First-principles data

Q: What does r2SCAN give for AcCuSeS [P2₁/c, No. 14]?
A: The enthalpy of formation is -1.64 eV atom⁻¹.